compound & symmetry & case & theory & remark & result \\
\hline
wurtzite ZnO & P6$_{3}$mc & copper-sulfur pair (Cu$_{\mathrm{Zn}}$–S$_{\mathrm{O}}$), charge 0, spin 1/2, about Cs symmetry, nucleus: O with 1 Cu at 1.91 Å and 3 Zn at 1.96 to 1.98 Å, 1.91 Å from the atom with the most spin, mean of 2 alike & DFT-HSE06 & - & ¹⁷O principal hyperfine coupling constant (smallest in magnitude) -9.83 MHz; oxygen-17 hyperfine interaction tensor eigenvalue with the middle absolute value -10.2 MHz; ¹⁷O principal hyperfine coupling constant (largest in magnitude) -46.6 MHz; core correction A$_{1c}$ to the ¹⁷O Fermi-contact hyperfine coupling 9.55 MHz \\
hydroxylated α-Al2O3(0001), with 15.3 bridging OH per nm² & - & Cl atom (bonded to Al; accepting an H bond from O; Cl-Al 2.19 Å; one of 3 alike) of intact adsorbed Al2Cl6, coverage 0.73 per nm² & r2SCAN ΔSCF on r2SCAN+rVV10 geometries & its lab check passed, but had no case like this; partly dissociated, with a bond stretched by over 18% & Cl 2p3/2 binding energy (referenced to the vacuum level of the adsorbate-free surface, calibrated to one measured line) 202.15 eV \\
gaseous AsMe2(OiPr) & - & name: isopropoxydimethylarsine & G0W0@ωB97X-D3(BJ)//ωB97X-D3(BJ) & - & binding energy of occupied level 1, counted from the highest, with levels of like energy grouped 8.9 eV; binding energy of occupied level 2, counted from the highest, with levels of like energy grouped 9.8 eV; binding energy of occupied level 3, counted from the highest, with levels of like energy grouped 11.1 eV; binding energy of occupied level 4, counted from the highest, with levels of like energy grouped 11.6 eV; binding energy of occupied level 5, counted from the highest, with levels of like energy grouped 12.8 eV; binding energy of occupied level 6, counted from the highest, with levels of like energy grouped 13.0 eV \\
m-ZrO$_{2}$($\bar{1}$11) (bare, then O exchanged for 2 F, 0.8/nm²) & - & recoil ejection of ZrF from the surface, kick along the outward normal to the group ZrF as a whole with ligands that it shared with its neighbours, which has 5 Zr-O, 1 Zr-F and 1 F-Zr bonds to the surface and whose Zr lies 1.15 Å below the highest atom, 1.33 nm² cell at 0 K, one trajectory after a recoil of 21.11 eV, the departing fragment being the kicked atoms with any ligands that hung on them, less any that have broken away & r2SCAN molecular dynamics & may be off, as the trajectory didn't conserve energy well & F$_{max}$, restoring force on the departing fragment 8.23 eV/Å; Δz of the departing fragment at the maximum restoring force 2.36 Å \\
clean GaSb(110) surface & - & etch step (*F)(*SbH)GaF2 → the surface without it + GaF3(g) (GaF3 leaving; once the site has reacted with 3 HF), 1.58 nm² cell & HSE06-D3(BJ)//r2SCAN+rVV10 & not checked against measurements & overall reaction energy to the desorbed products 1.68 eV \\
cubic BN (F-43m) with Ge on 6.25% of the N sites (5.3×10²¹ cm⁻³) & - & periodic array of neutral dopants, at the undoped r2SCAN lattice, site symmetry -43m, no spin-orbit coupling & DFT-r2SCAN & not checked against measurements; another form is close in energy, and other methods may prefer it; its carriers are neither clearly free nor bound; the valence band edge is ill-defined & calculated center of gravity of the minority-spin in-gap impurity band relative to the valence-band maximum 1.87 eV; calculated lower edge of the minority-spin impurity band in the gap relative to the VBM 1.46 eV; calculated top of the minority-spin in-gap impurity band relative to the VBM 2.43 eV; fractional occupancy of the in-gap impurity band in the minority-spin channel 67 %; Ge character of the minority-spin in-gap impurity band 35 %; degree of localisation of the minority-spin in-gap impurity band on the atoms neighbouring Ge 29 % \\
aluminum-assisted abstraction MoOF$_{4}$* + Al* → MoOF$_{3}$* + AlF* on Mo(110) precovered with 14.3 Al per nm² & - & 1.12 nm² cell & rev-vdW-DF2 & the saddle has no imaginary mode on a rigid slab & Mo-F bond length in the transition state (breaking bond) 2.49 Å; transition-state F–Al distance for the bond being formed 2.76 Å; Bader charge on the adsorbate in the transition state (net) -3.08 e; ΔE$_{ZPE}$‡ for the forward reaction -0.01 eV \\
Mg-doped polar orthorhombic ZrO$_{2}$ (Pca2₁) with Mg on 6.25% of cation sites and charge-compensating vacancies on 3.12% of O sites & - & (111) film at 0% biaxial strain, one quasi-random Zr30Mg2O62 cell, uniform polarization reversal with oxygen crossing the cation planes, through Pbcm & r2SCAN+rVV10 & - & volume per cation site at the transition state 33.29 Å3; calculated band gap (at the transition state) 3.51 eV \\
SiF$_{2}$(OH)(CH$_{3}$) + NH$_{2}$OH → CH$_{4}$ + SiF$_{2}$(OH)(ONH$_{2}$) (in water) & - & undissociated molecules at 1 mol/L in pure water, no explicit solvent & LC-ωPBE-D3(BJ)/SMD//B3LYP-D4 & checked against only a few measurements & change in Gibbs energy on reaction at 25 °C -61.5 kJ mol⁻¹ \\
anion-doped polar o-Hf$_{0.5}$Zr$_{0.5}$O$_{2}$ with 3.12% of the anion sites occupied by N and 1.56% of the O sites vacant as charge compensation & - & (111) film at +2% biaxial strain, one quasi-random Hf16Zr16O61N2 cell, single domain, axis 1 the long one and 3 along the polarization as counted from fluorite & DFT-PBEsol & not checked against measurements & stiffness tensor element c$_{11}$ 308 GPa; stiffness tensor element c$_{22}$ 361 GPa; stiffness tensor element c$_{33}$ 369 GPa; stiffness tensor element c$_{23}$ 115 GPa; stiffness tensor element c$_{13}$ 87 GPa; stiffness tensor element c$_{12}$ 111 GPa \\
zinc-blende BP & F$\bar{4}$3m & niobium incorporated on the boron sublattice & DFT-r2SCAN & - & nearest-neighbour Nb–P distance, charge state +2 2.25 Å; Nb displacement from the ideal lattice site, charge state +2 0.85 Å; nearest-neighbour Nb–P distance, charge state +1 2.25 Å; Nb displacement from the ideal lattice site, charge state +1 0.97 Å; nearest-neighbour Nb–P distance, charge state 0 2.25 Å; Nb displacement from the ideal lattice site, charge state 0 0.19 Å \\
AlN(10$\bar{1}$0) with all Al on-top sites singly occupied by NH$_{2}$ and all N on-top sites by H & - & band of the wag of NH2 bonded to Al (mixed with the bend of NH bonded to Al and Mo; the lower in wavenumber of 2 such; one mode per cell) at the reacting site after the step N-H* + MoO2Cl2 → N-MoO2Cl* + HCl, 0.9 nm² cell & DFT-PBEsol & not checked against measurements; the product may have lower forms; less sure, as it couples to atoms that were held; rough, from few k-points & infrared band strength per cell, summed over the two in-plane axes 67 km/mol \\